Simulation summary

At the HSE06+D3 level, IrOCl (space group P3m1) shows an atomic volume of 14.7 A^3/atom.
According to GGA-PBEsol, CdNaRb2F6 (space group Fm-3m) has a compression modulus of 38 GPa.